Calculated properties

Crystal; Space group; Method; Remark; Magnetic moment per atom [μB/atom]
MnSiB; Pmn21; PBE; -; 0.00
TlGaO2; P41212; r2SCAN; -; 0.00
Be5 Fe1; F-43m, No. 216; PBE; -; 0.24
Ba3ZrSe5; P63/mcm; r2SCAN+rVV10; the magnetic order is undecided; 0.00
I2 Mg1 O7; C2, No. 5; r2SCAN; -; 0.00
RbLaO2; R-3m; r2SCAN+rVV10; -; 0.00
URh2Si2; P4/nmm; r2SCAN; -; 0.00
As2 K2 Zn1; C2/c, No. 15; HSEsol; -; 0.00